Computed values

Task: estimate the binary-encounter-Bethe (BEB) theory on G0W0 levels//ωB97X-D3(BJ) result for gaseous Ga(acac) (name: (acetylacetonato)gallium) (remark: not checked against measurements).
Answer: σ$_{ion}$ (total, electron impact, 70 eV) 18.8 Å², σ$_{ion}$ (total, electron impact, 100 eV) 18.6 Å², σ$_{ion}$ (total, electron impact, 200 eV) 15.2 Å², σ$_{ion}$ (total, electron impact, 500 eV) 9.36 Å² and σ$_{ion}$ (total, electron impact, 1000 eV) 5.82 Å²

Task: estimate the binary-encounter-Bethe (BEB) theory on G0W0 levels//ωB97X-D3(BJ) result for gaseous La(NH2)(OEt)2 (name: amidodiethoxolanthanum) (remark: not checked against measurements).
Answer: σ$_{ion}$ (total, electron impact, 70 eV) 25.3 Å², σ$_{ion}$ (total, electron impact, 100 eV) 24.7 Å², σ$_{ion}$ (total, electron impact, 200 eV) 19.7 Å², σ$_{ion}$ (total, electron impact, 500 eV) 11.6 Å² and σ$_{ion}$ (total, electron impact, 1000 eV) 7.05 Å²

Task: estimate the binary-encounter-Bethe (BEB) theory on G0W0 levels//ωB97X-D3(BJ) result for gaseous Ta(NtBu)Br3 (name: tribromo(tert-butylimido)tantalum) (remark: not checked against measurements).
Answer: σ$_{ion}$ (total, electron impact, 70 eV) 30.8 Å², σ$_{ion}$ (total, electron impact, 100 eV) 29.4 Å², σ$_{ion}$ (total, electron impact, 200 eV) 22.6 Å², σ$_{ion}$ (total, electron impact, 500 eV) 13.0 Å² and σ$_{ion}$ (total, electron impact, 1000 eV) 7.78 Å²

Task: estimate the binary-encounter-Bethe (BEB) theory on G0W0 levels//ωB97X-D3(BJ) result for gaseous SnMe3Br (name: bromotrimethyltin) (remark: not checked against measurements).
Answer: σ$_{ion}$ (total, electron impact, 70 eV) 18.3 Å², σ$_{ion}$ (total, electron impact, 100 eV) 17.2 Å², σ$_{ion}$ (total, electron impact, 200 eV) 13.0 Å², σ$_{ion}$ (total, electron impact, 500 eV) 7.34 Å² and σ$_{ion}$ (total, electron impact, 1000 eV) 4.37 Å²

Task: estimate the binary-encounter-Bethe (BEB) theory on G0W0 levels//ωB97X-D3(BJ) result for gaseous Zr(NH2)4 (name: tetraamidozirconium) (remark: not checked against measurements).
Answer: σ$_{ion}$ (total, electron impact, 70 eV) 17.1 Å², σ$_{ion}$ (total, electron impact, 100 eV) 16.7 Å², σ$_{ion}$ (total, electron impact, 200 eV) 13.3 Å², σ$_{ion}$ (total, electron impact, 500 eV) 7.84 Å² and σ$_{ion}$ (total, electron impact, 1000 eV) 4.76 Å²

Task: estimate the binary-encounter-Bethe (BEB) theory on G0W0 levels//ωB97X-D3(BJ) result for gaseous PtBr(CO)2 (name: bromodicarbonylplatinum) (remark: not checked against measurements).
Answer: σ$_{ion}$ (total, electron impact, 70 eV) 16.4 Å², σ$_{ion}$ (total, electron impact, 100 eV) 16.1 Å², σ$_{ion}$ (total, electron impact, 200 eV) 13.1 Å², σ$_{ion}$ (total, electron impact, 500 eV) 7.85 Å² and σ$_{ion}$ (total, electron impact, 1000 eV) 4.81 Å²

Task: estimate the binary-encounter-Bethe (BEB) theory on G0W0 levels//ωB97X-D3(BJ) result for gaseous MoOClBr (name: bromochlorooxomolybdenum) (remark: not checked against measurements).
Answer: σ$_{ion}$ (total, electron impact, 70 eV) 13.6 Å², σ$_{ion}$ (total, electron impact, 100 eV) 13.2 Å², σ$_{ion}$ (total, electron impact, 200 eV) 10.4 Å², σ$_{ion}$ (total, electron impact, 500 eV) 6.10 Å² and σ$_{ion}$ (total, electron impact, 1000 eV) 3.69 Å²

Task: estimate the binary-encounter-Bethe (BEB) theory on G0W0 levels//ωB97X-D3(BJ) result for gaseous WCl3Br2 (name: dibromotrichlorotungsten) (remark: not checked against measurements).
Answer: σ$_{ion}$ (total, electron impact, 70 eV) 23.7 Å², σ$_{ion}$ (total, electron impact, 100 eV) 22.5 Å², σ$_{ion}$ (total, electron impact, 200 eV) 17.1 Å², σ$_{ion}$ (total, electron impact, 500 eV) 9.73 Å² and σ$_{ion}$ (total, electron impact, 1000 eV) 5.81 Å²

Q: What does binary-encounter-Bethe (BEB) theory on G0W0 levels//ωB97X-D3(BJ) give for gaseous SbMe2(NHtBu) (name: (tert-butylamido)dimethylantimony) (remark: not checked against measurements)?
A: The σ$_{ion}$ (total, electron impact, 70 eV) is 26.0 Å², the σ$_{ion}$ (total, electron impact, 100 eV) is 24.9 Å², the σ$_{ion}$ (total, electron impact, 200 eV) is 19.3 Å², the σ$_{ion}$ (total, electron impact, 500 eV) is 11.1 Å² and the σ$_{ion}$ (total, electron impact, 1000 eV) is 6.65 Å².

Q: What does binary-encounter-Bethe (BEB) theory on Hartree-Fock orbitals with an ωB97M-V threshold give for gaseous GeMe3(dmp) (name: (3-dimethylaminopropyl)trimethylgermane) (remark: not checked against measurements)?
A: The σ$_{ion}$ (total, electron impact, 70 eV) is 27.7 Å², the σ$_{ion}$ (total, electron impact, 100 eV) is 26.9 Å², the σ$_{ion}$ (total, electron impact, 200 eV) is 21.2 Å², the σ$_{ion}$ (total, electron impact, 500 eV) is 12.3 Å² and the σ$_{ion}$ (total, electron impact, 1000 eV) is 7.42 Å².

Task: estimate the binary-encounter-Bethe (BEB) theory on G0W0 levels//ωB97X-D3(BJ) result for gaseous RuEt(CO)2 (name: dicarbonyl(ethyl)ruthenium) (remark: not checked against measurements).
Answer: σ$_{ion}$ (total, electron impact, 70 eV) 18.8 Å², σ$_{ion}$ (total, electron impact, 100 eV) 18.6 Å², σ$_{ion}$ (total, electron impact, 200 eV) 15.2 Å², σ$_{ion}$ (total, electron impact, 500 eV) 9.13 Å² and σ$_{ion}$ (total, electron impact, 1000 eV) 5.59 Å²

Task: estimate the binary-encounter-Bethe (BEB) theory on G0W0 levels//ωB97X-D3(BJ) result for gaseous Si(iBu)F2 (name: difluoro(isobutyl)silicon) (remark: not checked against measurements).
Answer: σ$_{ion}$ (total, electron impact, 70 eV) 16.0 Å², σ$_{ion}$ (total, electron impact, 100 eV) 15.9 Å², σ$_{ion}$ (total, electron impact, 200 eV) 13.1 Å², σ$_{ion}$ (total, electron impact, 500 eV) 7.87 Å² and σ$_{ion}$ (total, electron impact, 1000 eV) 4.82 Å²

Task: estimate the binary-encounter-Bethe (BEB) theory on Hartree-Fock orbitals with an ωB97M-V threshold result for gaseous W(PF3)4 (name: tetrakis(trifluorophosphine)tungsten) (remark: not checked against measurements).
Answer: σ$_{ion}$ (total, electron impact, 70 eV) 23.4 Å², σ$_{ion}$ (total, electron impact, 100 eV) 24.7 Å², σ$_{ion}$ (total, electron impact, 200 eV) 22.2 Å², σ$_{ion}$ (total, electron impact, 500 eV) 14.5 Å² and σ$_{ion}$ (total, electron impact, 1000 eV) 9.17 Å²

Q: What does binary-encounter-Bethe (BEB) theory on G0W0 levels//ωB97X-D3(BJ) give for gaseous SiMe(OEt) (name: ethoxo(methyl)silicon) (remark: not checked against measurements)?
A: The σ$_{ion}$ (total, electron impact, 70 eV) is 14.4 Å², the σ$_{ion}$ (total, electron impact, 100 eV) is 13.9 Å², the σ$_{ion}$ (total, electron impact, 200 eV) is 10.9 Å², the σ$_{ion}$ (total, electron impact, 500 eV) is 6.34 Å² and the σ$_{ion}$ (total, electron impact, 1000 eV) is 3.83 Å².

Task: estimate the binary-encounter-Bethe (BEB) theory on G0W0 levels//ωB97X-D3(BJ) result for gaseous InMe2(O2CH) (name: (formato)dimethylindium) (remark: not checked against measurements).
Answer: σ$_{ion}$ (total, electron impact, 70 eV) 15.7 Å², σ$_{ion}$ (total, electron impact, 100 eV) 15.7 Å², σ$_{ion}$ (total, electron impact, 200 eV) 13.0 Å², σ$_{ion}$ (total, electron impact, 500 eV) 7.99 Å² and σ$_{ion}$ (total, electron impact, 1000 eV) 4.94 Å²

Q: What does binary-encounter-Bethe (BEB) theory on G0W0 levels//ωB97X-D3(BJ) give for gaseous InCl(OH) (name: chloro(hydroxo)indium) (remark: not checked against measurements)?
A: The σ$_{ion}$ (total, electron impact, 70 eV) is 9.82 Å², the σ$_{ion}$ (total, electron impact, 100 eV) is 9.69 Å², the σ$_{ion}$ (total, electron impact, 200 eV) is 7.99 Å², the σ$_{ion}$ (total, electron impact, 500 eV) is 4.90 Å² and the σ$_{ion}$ (total, electron impact, 1000 eV) is 3.04 Å².

Task: estimate the binary-encounter-Bethe (BEB) theory on Hartree-Fock orbitals with an ωB97M-V threshold result for gaseous PtCl2(cod) (name: dichloro(1,5-cyclooctadiene)platinum) (remark: not checked against measurements).
Answer: σ$_{ion}$ (total, electron impact, 70 eV) 29.8 Å², σ$_{ion}$ (total, electron impact, 100 eV) 29.1 Å², σ$_{ion}$ (total, electron impact, 200 eV) 23.2 Å², σ$_{ion}$ (total, electron impact, 500 eV) 13.6 Å² and σ$_{ion}$ (total, electron impact, 1000 eV) 8.27 Å²